DFT results

r2SCAN predicts that VCoIrAl (F-43m) has an elastic modulus c11 of 307 GPa, an elastic modulus c12 of 187 GPa and an elastic modulus c44 of 151 GPa.

r2SCAN gives NaCaLuH6 (P-6) an elastic modulus c11 of 98.2 GPa, an elastic modulus c12 of 27.2 GPa, an elastic modulus c13 of 21.6 GPa, an elastic modulus c33 of 137 GPa and an elastic modulus c44 of 41.2 GPa.

r2SCAN gives Hf2C (P-3m1) an elastic modulus c11 of 342 GPa, an elastic modulus c12 of 66.9 GPa, an elastic modulus c13 of 54.5 GPa, an elastic modulus c33 of 293 GPa, an elastic modulus c44 of 27.4 GPa and an elastic modulus c14 of -32.2 GPa.

r²SCAN+rVV10 gives C30H32Cl2Cu2N6O2S2 (C2/m) an elastic modulus c11 of 16.6 GPa, an elastic modulus c12 of 11.9 GPa, an elastic modulus c13 of 15.4 GPa, an elastic modulus c22 of 49.8 GPa, an elastic modulus c23 of 24.9 GPa and an elastic modulus c33 of 33.0 GPa.